DFT results

GGA-PBEsol predicts that the (10-11) surface plane of Mo2Al [P-3m1, #164] (d_slab = 11.0 Å) has a surface energy γ of 2.61 J m⁻².